{"formula": "In3P2Bi", "sg": "I-4m2", "xc": "r²SCAN", "heat of formation [eV per atom]": -0.20}